DFT results

We ran PET-OMAD-S (machine-learned potential) on a neutral gallium antisite on the indium site (Ga_In) in tetragonal In2Ga3As4Sb (space group I-4m2, No. 119) (30-atom cell, from the pure elements) and found that its defect formation enthalpy ΔHf is -0.23 eV.
When Ge2Sn2SeTe3 (space group P4mm) is calculated with DFT-PBEsol, the V/N is 27.5 Å^3/atom.
We ran DFT-PBEsol on a neutral platinum antisite on the magnesium site (Pt_Mg) in tetragonal MgPt5Sn intermetallic (space group P4/mmm, No. 123) (28-atom cell) and found that its density of states within about 0.4 eV of the Fermi energy is 0.705 states/eV per atom.
We ran HISS+SOC on a sheet of CuI (space group P-3m1) (1 layer) and found that its effective mass of electrons is 0.34 m₀.
We ran DFT-HSE06 on an indium-for-aluminum substitution (In_Al) in tetragonal BeGaAlSe4 (beryllium gallium aluminum selenide) (space group I-4, No. 82) (1 in 8) and found that its substitution energy is 0.94 eV.
When a neutral palladium-site vacancy (V_Pd) in hexagonal MgPdGa intermetallic (space group P-6m2, No. 187) (36-atom cell) is calculated with DFT-r2SCAN, the average nearest-neighbor outward relaxation at the defect site is -0.055 angstrom and the maximum atomic displacement in the host lattice is 0.055 angstrom.
We ran AM05 on a rhenium-for-platinum substitution (Re_Pt) in tetragonal PtS (1 in 16) (remark: doubtful: the cell's symmetry or starting geometry may have kept it from a lower structure) and found that its calculated energy gap between occupied and unoccupied states is 0.000 eV.
We ran DFT-PBEsol on the (10-10) surface of hexagonal Mn3Ga intermetallic (space group P6_3/mmc, No. 194) (4.4 Å film) (remark: not the ground state; doubtful: the cells may be in different spin or electronic states, so their differences needn't come from the stated change) and found that its net magnetization is 0.51 μB per atom.
We ran DFT-HSE06 on the (001) surface of tetragonal Zr2Nb intermetallic (space group P4/nmm, No. 129) (11.3 Å film) and found that its calculated energy gap is 0.00 eV.
We ran MGGAC on the (010) surface of CsOsNO3 (space group Pnma) (10.9 Å film) and found that its EA is 4.00 eV.
We ran rVV10 on a 2D form of rhombohedral TeSe2 (space group R-3m, No. 166) (1 layer) and found that its cleavage energy Ecl is 0.43 J/m^2.
When AlB2-type ZrB2 (space group P6/mmm) is calculated with DFT-HSE06, the density of states within about 0.4 eV of the Fermi energy is 0.090 states/eV per atom.
When monoclinic Nb10LiGa7 intermetallic (space group Cm, No. 8) (close pair) is calculated with DFT-HSE06 (remark: doubtful: it includes the strain energy of another functional's geometry), the defect pairing energy (negative when pairing is favourable) is -1.084 eV.
We ran r2SCAN+rVV10 on monoclinic CaMgSn2P4O16 (space group C2/m, No. 12) and found that its V/N is 11.8 Å^3/atom.
We ran DFT-r2SCAN on Bi substituting for Te in Cd3S2Te (space group Fdd2) (1 in 4) and found that its M_tot per cell is 1 μB and its highest spin magnetic moment among all atomic sites is 0.299 μB.
When a nitrogen-for-oxygen substitution (N_O) (site 2 of 8) in monoclinic ordered Hf0.75Zr0.25O2 (space group Pm, No. 6) (1 in 16) is calculated with r2SCAN+rVV10, the M_tot per cell is 1 μB and the highest spin magnetic moment among all atomic sites is 0.716 μB.
We ran r2SCAN+D3(BJ) on the (001) surface of Na4UO5 (space group I4/m) (9.2 Å film) and found that its IP is 4.20 eV.
We ran DFT-PBEsol on monoclinic Ca2MgCo2 intermetallic (space group C2/m, No. 12) and found that its polycrystalline longitudinal sound velocity is 4.870 km s⁻¹, its transverse sound velocity vt of the polycrystalline aggregate is 2.527 km s⁻¹ and its elastic Debye temperature θD is 311.0 K.
When a tellurium-for-bromine substitution (Te_Br) in rhombohedral Ba2AuO2Br (space group R-3m, No. 166) (1 in 4) is calculated with r2SCAN+D3(BJ)-ATM, the M_tot per cell is 0.999 μB and the highest spin magnetic moment among all atomic sites is 0.363 μB.
We ran DFT-HSE06 on LaAu4AgGa2 (space group R-3m) and found that its calculated energy gap is 0.00 eV.
When the (10-10) surface of trigonal V4Au2CN (space group P-3m1, No. 164) (10.1 Å film) is calculated with DFT-HSE06 (remark: doubtful: it includes the strain energy of another functional's geometry), the surface energy is 2.50 J/m^2.
We ran PET-OMat-S (machine-learned potential) on monoclinic TiSn2S2TeSe3 (space group Cm, No. 8) (remark: doubtful: it includes the strain energy of another functional's geometry) and found that its enthalpy of formation is -0.50 eV/atom.
When a cadmium-for-zinc substitution (Cd_Zn) in orthorhombic Ag2ZnGeS4 (space group Pmn2_1, No. 31) (1 in 4) is calculated with DFT-r2SCAN, the substitution energy is 0.27 eV.
When tetragonal MgNi2Al intermetallic (space group P4/mmm, No. 123) is calculated with mBEEF, the density of states within about 0.2 eV of the Fermi energy is 0.517 states/eV per atom and the mean carrier speed at the Fermi energy is 5.008 10⁵ m/s.